Calculations on Ba3MgMn6Cu2As6Te2 (Imm2) with HSE06 hybrid DFT yield a calculated bandgap energy of 0.35 eV.
Calculations on AlVO2(BO3) (Cmc21) with r²SCAN+U yield a calculated bandgap energy of 1.29 eV.